First-principles data

## InGaZnO4 in the amorphous state, O atom (neighbours Zn at 1.95 Å (which has 3 O), Zn at 1.98 Å (4 O), In at 2.15 Å (6 O), In at 2.34 Å (6 O); 2.83 Å from the defect) at an O vacancy holding one H (charge 0; as H on metal; the missing O was bonded to 1 In, 1 Ga and 1 Zn; nearest metals In at 1.9 Å, Zn at 2.0 Å, Ga at 2.3 Å, In at 2.8 Å and In at 3.5 Å)
DFT-r2SCAN results
remark: a learned potential made the glass; it may ionize in a larger cell; this form is never the stable one in HSE06
s-like net spin within the atom's PAW radius: 0.006 electrons
spin-up minus spin-down p occupancy of the atom's PAW sphere: 0.045 electrons

## amorphous SiCN:H with a hydrogen content of 21 at.% (simulation cell Si46N32C26H28), one triplet O2 molecule
PBE0-D3(BJ) on r²SCAN+rVV10 geometries results
remark: not checked against measurements; the glass is a bond-switching model; the search can miss sites where the gas takes an electron or reacts; for the intact gas, which may also react with the glass; may be too low, as a cell with no path isn't counted; in some cells another electronic state may be lower
overall permeation barrier along the optimal minimum-energy path (MEP) through the glass, referenced to the isolated gas species (3-cell median): 1.29 eV
median of ETS − E_min for diffusion over 3 cells (TS: highest point of the easiest path through the glass, min: lowest-energy site): 1.53 eV

## gaseous Hacac, 10 Pa in 100 Pa of N2, Hacac: acetylacetone (enol)
unimolecular rate theory on ωB97M(2)//PBE0-D3(BJ) results
remark: the same calculation in ωB97M-V missed its lab check on main-group rates; faster routes may be missing
common logarithm of the upper bound to the total one-step unimolecular thermal decomposition rate in s⁻¹ at 100 °C: -34.4
common logarithm of the upper bound to the total one-step unimolecular thermal decomposition rate in s⁻¹ at 200 °C: -23.2
common logarithm of the upper bound to the total one-step unimolecular thermal decomposition rate in s⁻¹ at 300 °C: -15.9
common logarithm of the upper bound to the total one-step unimolecular thermal decomposition rate in s⁻¹ at 400 °C: -10.8
temperature at which the maximum estimate of the total one-step unimolecular dissociation rate reaches 0.01 s⁻¹: 685 °C

## thermal ALD of Ir on Ir(111) from IrCp(CO)2, then NH3, doses: 10 Pa for 2 s then 100 Pa for 10 s, with 5 s purges
a mean-field microkinetic model on optB88-vdW//rev-vdW-DF2 (worse than guessing on published processes) results
remark: this model missed its lab check; the precursor already loosens a ligand as it lands; the model has no sink for the precursor's carbon, so any that stays limits growth; no growth of Ir, with solid C favoured; that may be false, as this functional puts deposition too far uphill
net growth per cycle (GPC) of Ir at 100 °C: 0.00 atoms/nm²
net growth per cycle (GPC) of Ir at 200 °C: 0.00 atoms/nm²
net growth per cycle (GPC) of Ir at 300 °C: 0.00 atoms/nm²
net growth per cycle (GPC) of Ir at 400 °C: 0.00 atoms/nm²

## CH2CHCH2-covered Mo(321), simulation cell of 1.11 nm² in the surface plane
RPBE//rev-vdW-DF2 results
average formation energy per adsorbate at a coverage of 0.9 nm⁻², relative to gas-phase CH4 and H2: 2.05 eV
average formation energy per adsorbate at a coverage of 1.8 nm⁻², relative to gas-phase CH4 and H2: 2.06 eV
average formation energy per adsorbate at a coverage of 2.7 nm⁻², relative to gas-phase CH4 and H2: 2.31 eV
average formation energy per adsorbate at a coverage of 3.6 nm⁻², relative to gas-phase CH4 and H2: 2.53 eV
average formation energy per adsorbate at a coverage of 4.5 nm⁻², relative to gas-phase CH4 and H2: 3.03 eV
average formation energy per adsorbate at a coverage of 5.4 nm⁻², relative to gas-phase CH4 and H2: 3.47 eV

## the gas-phase abstraction Ni(dmap)2 + H → Ni(CH3N(CH3)CH2CH(CH2)O)(dmap) + H2, dmap: 1-dimethylamino-2-propoxide
PBE0-D3(BJ)//ωB97X-D3(BJ) results
remark: the same calculation in ωB97M-V missed its lab check on activation energies; spin-contaminated
activation enthalpy at 298 K relative to the separated reactants on the doublet surface: 25.0 kJ/mol

## diamond cubic Si (Fd-3m), Au(i), charge state +1, free-carrier scattering neglected, defect concentration 1 × 10²⁰ cm⁻³
r²SCAN + T-matrix and Boltzmann transport results
remark: this method missed its lab check on dopants that give free carriers; rough, as an atom is too loosely held to be harmonic
κL (300 K, boundary MFP 20 nm): 12.3 W m-1 K-1
κL (300 K, boundary MFP 100 nm): 22.0 W m-1 K-1
κL (300 K, boundary MFP 1000 nm): 30.2 W m-1 K-1

## In2Sr (P63/mmc), r2SCAN-relaxed structure
PBEsol + Boltzmann transport with a constant mean free path results
remark: the same calculation in r2SCAN missed its lab check; the mean Hall coefficient's sign depends on the scattering that is assumed; may not be converged; so anisotropic that a polycrystal's value can lie far from the mean
ordinary Hall coefficient R0 at 295 K in a weak field parallel to a (negative for electron-like carriers): -29.8 ×10⁻¹⁰ m³/C
weak-field ordinary Hall constant at 295 K for a c-axis field (positive if hole-like): -33.9 ×10⁻¹⁰ m³/C
ordinary RH at 295 K (low-field limit, directional average, negative if electron-like): -31.1 ×10⁻¹⁰ m³/C

## gas-phase reaction WCl6 + H2 → WHCl5 + HCl
transition-state theory on ωB97M(2)//PBE0-D3(BJ) results
remark: not checked against measurements
base-10 logarithm of the per-molecule reaction rate in s⁻¹ at 200 °C and p(co-reactant) = 100 Pa: -9.2
base-10 logarithm of the per-molecule reaction rate in s⁻¹ at 300 °C and p(co-reactant) = 100 Pa: -6.8
base-10 logarithm of the per-molecule reaction rate in s⁻¹ at 400 °C and p(co-reactant) = 100 Pa: -5.1

## beta-Si3N4, C(i), charge -1, Cs symmetry, atom: the defect's C, with 1 N and 3 Si as neighbours
DFT-r2SCAN results
highest single-atom vibrational wavenumber with all other atoms frozen: 902 cm⁻¹
second-highest vibrational wavenumber from the single-atom partial Hessian (all other atoms frozen): 820 cm⁻¹
Einstein wavenumber along the softest principal axis (all other atoms fixed): 699 cm⁻¹

## the reaction SiH2CH3* → CH3* + SiH2* on Si-terminated NiSi2(111)
RPBE//rev-vdW-DF2 results
Ea from the adsorbed reactant: 1.47 eV

## boron-doped AlN, rocksalt phase, doping level 8.33% of cation sites, fully relaxed, single Al44B4N48 SQS
DFT (LDA) results
remark: not checked against measurements
a-axis lattice constant: 4.017 Å